[DFT-HSE06] AlSb in F-43m, #216: ΔE_f = -0.29 eV atom⁻¹; vs experiment: formation enthalpy -50.2 kJ/mol (cubic, 298 K)
[DFT-r2SCAN] CoCa2Si in P4/nmm, #129: bulk modulus B = 34 GPa
[DFT-HSE06] BiSe2 in C2/m, #12: theoretical smallest direct band-gap energy E_g,dir = 1.30 eV
[DFT-PBEsol] Zr8Ge8Sb2AsTe5 in Cmm2, #35: mass per unit volume = 7.62 g cm⁻³, ΔE vs. competing phases = 1 meV per atom, density of states at the Fermi energy = 0.24 per eV per atom
[DFT-r2SCAN] (101)-oriented SnCuNaTe2 surface in Pnma, #62: γ_surf = 0.16 J/m²
[r2SCAN+rVV10] (0001)-oriented Hf3Rb2Te7 surface in P63/m, #176: γ_surf = 0.34 J/m²
[r2SCAN+rVV10] TlAsO4 in Cmcm, (112) surface, another cut: γ_surf = 0.78 J/m²
[DFT-r2SCAN] Sn2Pd2Ir2Hf4SbAs in R3m, #160: shear elastic modulus = 68 GPa, tensile modulus = 176 GPa
[DFT-r2SCAN] Sc2Zn2Bi2Ba3O5 in I4/mmm, #139: ΔE_f = -2.39 eV atom⁻¹
[r2SCAN+rVV10] chalcopyrite CdSiAs2: mass per unit volume = 5.09 g cm⁻³, ΔE vs. competing phases = -48 meV per atom, energy of cohesion = 3.26 eV atom⁻¹; vs experiment: density 5.12 g/cm³ (chalcopyrite, X-ray density, X-ray diffraction)
[DFT (LDA)] Th3As4 in I-43d, #220: magnetization M = 0.00 μ_B/atom
[DFT-r2SCAN] (10-12)-oriented Na3Ge5SbO14 surface in P321, #150: ionization potential = 5.99 eV
[DFT-HSE06] AlPrSrO4 in I4mm, #107 (remark: 4f levels left out): theoretical band gap = 4.63 eV
[r2SCAN+U] MoWO6 in P21, #4: mass per unit volume = 5.91 g cm⁻³, ΔE vs. competing phases = 1 meV per atom
[r2SCAN+U, scaled to measurement] Ca2ThMoO4(PO4)2 in I41/amd: Mn²⁺ emission energy (r2SCAN+U) = 2.26 eV
[DFT-r2SCAN] MnCa3N3 in R-3c, #167: maximum local magnetic moment = 1.22 μB, μ_0M_s = 0.21 T, unsigned degree of spin polarisation at E_F = 100 %, energy gain of the FM state over the most stable alternative spin configuration = 42 meV per magnetic atom